- Cu<sub>2</sub>B<sub>2</sub>SeS<sub>3</sub> (space group C2): r²SCAN+rVV10 enthalpy of formation -0.39 eV/atom